Calculated properties

HISS gives near-interface oxygen vacancy in a-Al₂O₃/a-InGaZn₄O₇ (3.0 Å into the amorphous Al2O3 from interface 1, at a site bonded to 3 Al) (remark: one site in one model; one charge is only metastable; the defect moves or rebonds away from this site; not converged with the cell's size; a lower structure may be missing; the same calculation in HSE06 missed its lab check) a transition level above valence band of amorphous InGaZn4O7 (+2/0) of 4.42 eV. HSE06 hybrid DFT gives an O vacancy near the interface of amorphous HfO2 on amorphous InGaZn4O7 (2.9 Å into the amorphous InGaZn4O7 from interface 2, at a site bonded to 1 Ga + 3 Zn) (remark: one site in one model; one charge is only metastable; the glass itself may hold the carrier; a lower structure may be missing; this method missed its lab check) a transition level above valence band of amorphous InGaZn4O7 (+2/+1) of 3.23 eV, a transition level below conduction band of amorphous InGaZn4O7 (+2/+1) of -0.76 eV, a transition level above valence band of amorphous HfO2 (+2/+1) of 3.26 eV, a transition level below conduction band of amorphous HfO2 (+2/+1) of 2.29 eV, a transition level above valence band of amorphous InGaZn4O7 (+2/0) of 3.01 eV and a transition level below conduction band of amorphous InGaZn4O7 (+2/0) of -0.53 eV.